DFT results

FeNi2Ge2As (Pnma) by DFT (r2SCAN) => calculated energy gap 0.00 eV
CaAuSF (Cmme) by hybrid DFT (HSE06) => calculated energy gap 1.49 eV
Ba3YN3 (P21/m) by DFT (r2SCAN) => calculated energy gap 0.06 eV
Zn4O2NF (Cmcm) by hybrid DFT (HSE06) => calculated energy gap 2.28 eV
BaC8 (Cmmm), no spin by DFT (r2SCAN) => calculated energy gap 0.00 eV
Ho2Ir6B (Fm-3m) by DFT (r2SCAN) (remark: 4f levels left out) => calculated energy gap 0.00 eV
SrYMgZr2N5 (P3m1) by hybrid DFT (HSE06) => calculated energy gap 1.33 eV
Ba2NiSeO6 (R-3m) by r²SCAN+U => calculated energy gap 1.37 eV
As3F (P-3) by r²SCAN+rVV10 => calculated energy gap 1.04 eV
LiAlTe2 (I-42d) by hybrid DFT (HSE06) => calculated energy gap 3.08 eV
BaV2O2F8 (P622), no spin by hybrid DFT (HSE06) => calculated energy gap 5.57 eV
SrMgMn2O3Te (I4mm) by DFT (r2SCAN) => calculated energy gap 0.88 eV